Simulation summary

Task: estimate the r2SCAN result for Ga2NiSc (Cmcm).
Answer: magnetization M 0.0 μB per atom